Calculated properties

Calculations on a surface Zr atom (bonded to 6 O, and to O of the adsorbate; 1.3 Å below the adsorbate-free surface's top heavy atom) beside the adsorbed product of the step O-HfCl3* + H2O → O-HfCl2(OH)* + HCl (earlier: HfCl4 binds at O-H and loses Cl as HCl) on hydroxylated monoclinic ZrO2(-111), with 4.5 bridging OH per nm² (coverage 0.75 per nm²) with r2SCAN on r2SCAN+rVV10 geometries (remark: the product may have lower forms) yield a Bader atomic charge q(Zr) in the electronic ground state of 2.66 e and a Bader charge of Zr with the core hole (hole charge included) of 2.71 e.